[PBE+D3(BJ)] beta-Si3N4, germanium at the nitrogen position (Ge(N)) (site 1 of 2), 1 in 16 (remark: doubtful): net spin moment of the cell = 0.333 μB, largest spin moment on one atom = 0.056 μB
[PBE+rVV10L+U] TiSnSe4 in P3m1, Cr substituting for Sn, 1 in 4 (remark: doubtful: the moment doesn't fit the electron count, so bands are partly filled on this k-mesh): net spin moment of the cell = 2.554 μB, largest spin moment on one atom = 3.231 μB